DFT results

compound & system & method & remark & E$_{surf}$ (mean of both faces, relative to the crystal and free HF at 0 K) [J/m²] & energy with respect to the bulk monoclinic (P21/c) phase and isolated HF at 0 K [meV per cation] & total-energy change on adsorption per HF added to the pristine slab (negative if stabilizing) [eV] \\
\hline
a free-standing (100) film of 6 cation layers cut from monoclinic (P21/c) HfO2 & with 1 HF taken up on each face per 27 Å² cell & HSE06 on r2SCAN+rVV10 geometries & not checked against measurements & 0.49 & 137.4 & -2.268 \\